According to transition-state theory on ωB97M-V//r²SCAN+rVV10, tetrakis(dimethylamido)hafnium adsorbed on a full inhibitor layer of aniline (bound by aniline + OH* → C6H6N* + H2O; 3.9 per nm²), less one molecule per cell, on a-Ta2O5 with an OH site density of 4.7 sites/nm² (1.27 nm² surface unit cell) (remark: not checked against measurements; one patch of a glass that a learned potential made; the slab has a lower form; with estimated vibrations) has a kB T² d ln k_des/dT for molecular desorption at 250 °C of 0.77 eV, a log10 k_des (k_des in s⁻¹) for desorption of the intact molecule at 150 °C of 10.0, a log10 k_des (k_des in s⁻¹) for desorption of the intact molecule at 250 °C of 11.7 and a log10 k_des (k_des in s⁻¹) for desorption of the intact molecule at 350 °C of 12.9. According to transition-state theory on r²SCAN+rVV10, Mo(CO)6 adsorbed on a full inhibitor layer of iodoethane (bound by EtI + H* → C2H5* + HI; 4.5 per nm²) on a-Al2O3 with an OH site density of 7.2 sites/nm² (1.11 nm² surface unit cell) (remark: not checked against measurements; one patch of a glass that a learned potential made; the slab has a lower form; with estimated vibrations) has a kB T² d ln k_des/dT for molecular desorption at 250 °C of 0.51 eV, a base-10 logarithm of the Arrhenius A factor for non-dissociative desorption in s⁻¹ at 250 °C of 16.4, a log10 k_des (k_des in s⁻¹) for desorption of the intact molecule at 150 °C of 10.3, a log10 k_des (k_des in s⁻¹) for desorption of the intact molecule at 250 °C of 11.5 and a log10 k_des (k_des in s⁻¹) for desorption of the intact molecule at 350 °C of 12.3. At the transition-state theory on optB88-vdW//r²SCAN+rVV10 level, bis(ethylcyclopentadienyl)ruthenium adsorbed on a full inhibitor layer of 3-hexyne (bound by hexyne + H* → C6H11*; 2.5 per nm²) on a-HfO2 with an OH site density of 6.7 sites/nm² (1.19 nm² surface unit cell) (remark: not checked against measurements; one patch of a glass that a learned potential made; with estimated vibrations) shows a kB T² d ln k_des/dT for molecular desorption at 250 °C of 0.86 eV, a log10 k_des (k_des in s⁻¹) for desorption of the intact molecule at 150 °C of 7.9, a log10 k_des (k_des in s⁻¹) for desorption of the intact molecule at 250 °C of 9.9 and a log10 k_des (k_des in s⁻¹) for desorption of the intact molecule at 350 °C of 11.2. According to transition-state theory on optB88-vdW//r²SCAN+rVV10, MoCl5 adsorbed on a full inhibitor layer of 2,2,6,6-tetramethyl-3,5-heptanedione (enol) (bound by Hthd + OH* → C11H19O2* + H2O; 1.4 per nm²) on a-SiO2 with an OH site density of 4.1 sites/nm² (1.45 nm² surface unit cell) (remark: not checked against measurements; one patch of a glass that a learned potential made; the reference layer relaxed to a lower form; the slab has a lower form; with estimated vibrations) has a kB T² d ln k_des/dT for molecular desorption at 400 °C of 0.73 eV, a log10 k_des (k_des in s⁻¹) for desorption of the intact molecule at 250 °C of 9.5, a log10 k_des (k_des in s⁻¹) for desorption of the intact molecule at 400 °C of 11.1 and a log10 k_des (k_des in s⁻¹) for desorption of the intact molecule at 550 °C of 12.1. At the transition-state theory on rev-vdW-DF2//r²SCAN+rVV10 level, MoCl5 adsorbed on a full inhibitor layer of pivalic acid (bound by tBuCOOH + NH2* → C5H9O2* + NH3; 3.4 per nm²), less one molecule per cell, on amorphous Si3N4 with 4.3×10¹⁴ cm⁻² NH2 and 4.3×10¹⁴ cm⁻² NH (1.16 nm² surface unit cell) (remark: not checked against measurements; one patch of a glass that a learned potential made; the slab has a lower form; with estimated vibrations) shows a kB T² d ln k_des/dT for molecular desorption at 400 °C of 0.92 eV, a log10 k_des (k_des in s⁻¹) for desorption of the intact molecule at 250 °C of 10.2 and a log10 k_des (k_des in s⁻¹) for desorption of the intact molecule at 400 °C of 12.2. According to transition-state theory on HSE06-D3(BJ)//r²SCAN+rVV10, MoCl5 adsorbed on a full inhibitor layer of trimethoxy(propyl)silane (bound by Si(nPr)(OMe)3 + H* → SiC5H13O2* + CH4O; 2.0 per nm²), less one molecule per cell, on a-TiO2 with an OH site density of 4.1 sites/nm² (1.46 nm² surface unit cell) (remark: not checked against measurements; one patch of a glass that a learned potential made; with estimated vibrations) has a kB T² d ln k_des/dT for molecular desorption at 400 °C of 1.58 eV, a log10 k_des (k_des in s⁻¹) for desorption of the intact molecule at 250 °C of 2.5, a log10 k_des (k_des in s⁻¹) for desorption of the intact molecule at 400 °C of 5.9 and a log10 k_des (k_des in s⁻¹) for desorption of the intact molecule at 550 °C of 8.1. According to transition-state theory on r²SCAN+rVV10, tricarbonyl(trimethylenemethane)ruthenium adsorbed on a full inhibitor layer of bis(dimethylamino)dimethylsilane (bound by SiMe2(NMe2)2 + H* → SiC4H12N* + C2H7N; 2.3 per nm²), less one molecule per cell, on hydroxylated m-ZrO2(-111), bridging OH coverage 4.5 nm⁻² (1.33 nm² surface unit cell) (remark: not checked against measurements; with estimated vibrations) has a kB T² d ln k_des/dT for molecular desorption at 250 °C of 0.98 eV, a base-10 logarithm of the Arrhenius A factor for non-dissociative desorption in s⁻¹ at 250 °C of 17.2, a log10 k_des (k_des in s⁻¹) for desorption of the intact molecule at 150 °C of 5.6, a log10 k_des (k_des in s⁻¹) for desorption of the intact molecule at 250 °C of 7.8 and a log10 k_des (k_des in s⁻¹) for desorption of the intact molecule at 350 °C of 9.3. According to transition-state theory on rev-vdW-DF2//r²SCAN+rVV10, bis(cyclopentadienyl)ruthenium adsorbed on a full inhibitor layer of pyridine (bound by pyridine → C5H4N* + ½ H2; 4.7 per nm²) on bare Cu(111) (1.48 nm² cell) (remark: not checked against measurements; with estimated vibrations) has a kB T² d ln k_des/dT for molecular desorption at 250 °C of 0.40 eV, a log10 k_des (k_des in s⁻¹) for desorption of the intact molecule at 150 °C of 11.5, a log10 k_des (k_des in s⁻¹) for desorption of the intact molecule at 250 °C of 12.4 and a log10 k_des (k_des in s⁻¹) for desorption of the intact molecule at 350 °C of 13.0. At the transition-state theory on rev-vdW-DF2//r²SCAN+rVV10 level, methoxytrimethylsilane adsorbed on clean (0001) surface of ruthenium (1.01 nm² surface unit cell) (remark: this method missed its lab check on desorption) shows a kB T² d ln k_des/dT for molecular desorption at 250 °C of 0.69 eV, a log10 k_des (k_des in s⁻¹) for desorption of the intact molecule at 150 °C of 9.7, a log10 k_des (k_des in s⁻¹) for desorption of the intact molecule at 250 °C of 11.3, a log10 k_des (k_des in s⁻¹) for desorption of the intact molecule at 350 °C of 12.4 and a log10 k_des (k_des in s⁻¹) for desorption of the intact molecule at 450 °C of 13.1. At the transition-state theory on optB88-vdW//r²SCAN+rVV10 level, tetrakis(dimethylamido)molybdenum adsorbed on (0001) surface of wurtzite CoO bearing 5.7 bridging OH groups per square nanometre, representing cobalt native oxide (1.40 nm² surface unit cell) (remark: not checked against measurements; an electron probably moves on adsorption; includes a rearrangement of the surface; this method nearly closes the oxide's gap) shows a kB T² d ln k_des/dT for molecular desorption at 250 °C of 2.26 eV, a log10 k_des (k_des in s⁻¹) for desorption of the intact molecule at 150 °C of -6.0, a log10 k_des (k_des in s⁻¹) for desorption of the intact molecule at 250 °C of -0.8, a log10 k_des (k_des in s⁻¹) for desorption of the intact molecule at 350 °C of 2.7 and a log10 k_des (k_des in s⁻¹) for desorption of the intact molecule at 450 °C of 5.1. According to transition-state theory on optB88-vdW//r²SCAN+rVV10, octylphosphonic acid adsorbed on TiN (100), bare (1.78 nm² surface unit cell) (remark: not checked against measurements; crowded by its periodic images; the adsorbed molecule has all but reacted) has a kB T² d ln k_des/dT for molecular desorption at 250 °C of 2.01 eV, a log10 k_des (k_des in s⁻¹) for desorption of the intact molecule at 150 °C of -1.1, a log10 k_des (k_des in s⁻¹) for desorption of the intact molecule at 250 °C of 3.5, a log10 k_des (k_des in s⁻¹) for desorption of the intact molecule at 350 °C of 6.6 and a log10 k_des (k_des in s⁻¹) for desorption of the intact molecule at 450 °C of 8.8. At the transition-state theory on HSE06-D3(BJ)//r²SCAN+rVV10 level, HfCl4 adsorbed on a full inhibitor layer of 3-hexyne (bound by hexyne + H* → C6H11*; 2.8 per nm²), less one molecule per cell, on Cu2O(100) with 5.6 bridging OH/nm² (model of native copper oxide) (1.43 nm² surface unit cell) (remark: not checked against measurements; with estimated vibrations) shows a kB T² d ln k_des/dT for molecular desorption at 250 °C of 1.21 eV, a log10 k_des (k_des in s⁻¹) for desorption of the intact molecule at 150 °C of 2.7, a log10 k_des (k_des in s⁻¹) for desorption of the intact molecule at 250 °C of 5.5 and a log10 k_des (k_des in s⁻¹) for desorption of the intact molecule at 350 °C of 7.3. According to transition-state theory on r²SCAN+rVV10, tetrakis(dimethylamido)molybdenum adsorbed on a full inhibitor layer of aniline (bound by aniline → C6H6N* + ½ H2; 2.6 per nm²) on clean (110) surface of molybdenum (1.54 nm² surface unit cell) (remark: not checked against measurements; with estimated vibrations) has a kB T² d ln k_des/dT for molecular desorption at 250 °C of 0.65 eV, a base-10 logarithm of the Arrhenius A factor for non-dissociative desorption in s⁻¹ at 250 °C of 18.6, a log10 k_des (k_des in s⁻¹) for desorption of the intact molecule at 150 °C of 10.9 and a log10 k_des (k_des in s⁻¹) for desorption of the intact molecule at 250 °C of 12.4. At the transition-state theory on rev-vdW-DF2//r²SCAN+rVV10 level, HfCl4 adsorbed on a full inhibitor layer of diethyl disulfide (bound by Et2S2 → 2 C2H5S*; 2.7 per nm²), less one molecule per cell, on clean (110) surface of tungsten (1.48 nm² surface unit cell) (remark: not checked against measurements; it binds more strongly between the inhibitors; with estimated vibrations) shows a kB T² d ln k_des/dT for molecular desorption at 250 °C of 0.39 eV, a log10 k_des (k_des in s⁻¹) for desorption of the intact molecule at 150 °C of 11.8 and a log10 k_des (k_des in s⁻¹) for desorption of the intact molecule at 250 °C of 12.7. According to transition-state theory on r²SCAN+rVV10, (benzene)(1,3-cyclohexadiene)ruthenium adsorbed on H-capped silicon (100)-(2×1) surface, one H on each atom of the dimers (1.18 nm² surface unit cell) (remark: not checked against measurements) has a kB T² d ln k_des/dT for molecular desorption at 250 °C of 0.47 eV, a base-10 logarithm of the Arrhenius A factor for non-dissociative desorption in s⁻¹ at 250 °C of 17.3, a log10 k_des (k_des in s⁻¹) for desorption of the intact molecule at 150 °C of 11.7 and a log10 k_des (k_des in s⁻¹) for desorption of the intact molecule at 250 °C of 12.8. According to transition-state theory on r²SCAN+rVV10, butanethiol adsorbed on AlN(0001) surface terminated by NH2 on three quarters of the top Al and by NH3 on the remaining quarter (1.00 nm² surface unit cell) (remark: not checked against measurements; the polar slab has an unscreened field) has a kB T² d ln k_des/dT for molecular desorption at 250 °C of 0.44 eV, a base-10 logarithm of the Arrhenius A factor for non-dissociative desorption in s⁻¹ at 250 °C of 17.1, a log10 k_des (k_des in s⁻¹) for desorption of the intact molecule at 150 °C of 11.8 and a log10 k_des (k_des in s⁻¹) for desorption of the intact molecule at 250 °C of 12.8.